DFT results

* RuW4NbC6 (P-6m2): rMS-RPBEl electronic density of states near the Fermi level (within about 0.4 eV) 0.316 states/eV per atom
* Cu3HfS4 (P-43m): HSE06 electronic density of states near the Fermi level (within about 0.4 eV) 0.682 states/eV per atom